r²SCAN+rVV10 predicts that the reaction Ca-O + NH3 → Ca-NH2 + H-O of one molecule with one Ca-O bond in CaMgSi2O6 in the amorphous state (at one 2.38 Å bond picked for a low transition state, with the attacked Ca bonded to 5 O, and the leaving O to 1 Si and 3 Ca at angles of 112°, 118° and 136° to the bond, before the molecule comes) (remark: a learned potential made the glass) has a net Bader charge of the calcium atom under attack of 1.66 e and an atoms-in-molecules (AIM) net charge of the leaving oxygen of -1.60 e.